Simulation summary

Cd3Sn5Se8 [Fmm2] was studied in LAK (remark: doubtful: it includes the strain energy of another functional's geometry), where its formation energy equals -0.23 eV/atom. Within SCAN, tetragonal C2TaTi [#123] (remark: doubtful: it includes the strain energy of another functional's geometry) is found to have a formation energy of -0.89 eV/atom. Within r2SCAN, monoclinic Al8As5P3 [#8] (Cm ordering, 33% unlike pairs) (remark: doubtful: it includes the strain energy of another functional's geometry) is found to have a formation energy of -0.67 eV/atom. Within PBEsol, monoclinic Nb2PdSi4Zr [#6] is found to have a formation energy of -0.58 eV/atom. tetragonal MgO4Sn3 [#99] was studied in r2SCAN (remark: doubtful: it includes the strain energy of another functional's geometry), where its formation energy equals -1.63 eV/atom. Within PBEsol, cubic Fe3GaN [#221] is found to have a formation energy of -0.29 eV/atom. Au3Sn [P-6m2] was studied in LDA, where its formation energy equals 0.07 eV/atom. Within LAK, monoclinic GePb2Si [#12] is found to have a formation energy of 0.28 eV/atom. Within rSCAN, rhombohedral C3Ge2Pb5 [#160] (remark: doubtful: it includes the strain energy of another functional's geometry) is found to have a formation energy of 1.08 eV/atom. monoclinic MoNbSi8W2 [#10] was studied in LDA, where its formation energy equals -0.50 eV/atom. Cu6Cl5I [Cmmm] was studied in PBEsol, where its formation energy equals -0.22 eV/atom. Within LDA, monoclinic S3Sb4Se3 [#10] is found to have a formation energy of -0.25 eV/atom. Within LDA, hexagonal BrN2ScV2 [#187] (remark: doubtful: it includes the strain energy of another functional's geometry) is found to have a formation energy of -1.26 eV/atom. Experiment gives GeNi2 (Pnma) a formation enthalpy of -110.1 kJ/mol, or -0.3804 eV/atom. Within PBE, Co2Si-type GeNi2 is found to have a formation energy of -0.29 eV/atom. Within PBE+D4, monoclinic Ga7P4Sb3 [#8] (Cm ordering, 33% unlike pairs) (remark: doubtful: it includes the strain energy of another functional's geometry) is found to have a formation energy of -0.20 eV/atom. tetragonal O6SnSrZr2 [#123] was studied in SevenNet-l3i5 (machine-learned potential), where its formation energy equals -2.72 eV/atom. orthorhombic AlNbO2Se2 [#65] was studied in PBEsol, where its formation energy equals -1.50 eV/atom. Within PBE+D3(BJ), ReSSe [P-6m2] is found to have a formation energy of -0.25 eV/atom. monoclinic La3LuO6 [#8] was studied in PBE (remark: doubtful: it includes the strain energy of another functional's geometry), where its formation energy equals -3.47 eV/atom. Within PBE+U, triclinic Cr2Li3MnO6 [#2] is found to have a formation energy of -2.33 eV/atom. monoclinic La8N4Se3Te3 [#6] was studied in PBE (remark: doubtful: it includes the strain energy of another functional's geometry), where its formation energy equals -1.70 eV/atom. monoclinic Cd2CuGeO4 [#8] was studied in SevenNet-0 (machine-learned potential), where its formation energy equals -0.92 eV/atom. Cu3FeNi2O6 [C2/m] was studied in PBE+U, where its formation energy equals -1.11 eV/atom. Within PBE, rhombohedral CuMo [#166] (remark: doubtful: it includes the strain energy of another functional's geometry) is found to have a formation energy of 0.35 eV/atom. V2S3Se [P-6m2] (P-6m2 order with 20% unlike pairs) was studied in LDA (remark: doubtful: it includes the strain energy of another functional's geometry), where its formation energy equals -0.98 eV/atom. monoclinic Mg5Se2Te3 [#12] was studied in r2SCAN, where its formation energy equals -1.15 eV/atom. Within WC, HfZrTi2O8 [Cmm2] (remark: doubtful: it includes the strain energy of another functional's geometry) is found to have a formation energy of -3.30 eV/atom. Within optB88-vdW, TiFe3N [Pm-3m] (remark: doubtful: it includes the strain energy of another functional's geometry) is found to have a formation energy of -0.42 eV/atom. MgCdSn2O4 [Pm] was studied in r2SCAN, where its formation energy equals -1.62 eV/atom. A nanosheet of SSeZr was studied in optB88-vdW, where its formation energy equals -1.58 eV/atom. Within PBE, orthorhombic N2NbV [#25] (remark: doubtful: it includes the strain energy of another functional's geometry) is found to have a formation energy of -1.08 eV/atom. Within PBE, monoclinic CdO3Zn2 [#8] is found to have a formation energy of -1.26 eV/atom.